{"compound": "ferroelectric orthorhombic HfO2", "system": "Sr–Ta complex (Sr_Hf–Ta_Hf), charge -2, spin 1/2, about C1 symmetry, nucleus: O with 1 Ta at 2.05 Å and 2 Hf at 2.12 to 2.16 Å, 2.05 Å from the atom with the most spin", "method": "PBEsol on HSE06 geometries", "remark": "the electron may be partly the host's own", "a_iso(¹⁷O) [MHz]": 3.96, "¹⁷O anisotropic HFCC A_aniso (A∥ = A_iso + 2A_aniso) [MHz]": -3.64, "e²qQ/h for ¹⁷O [MHz]": 2.25, "N↑ − N↓ in the atom's Voronoi cell [electrons]": 0.042}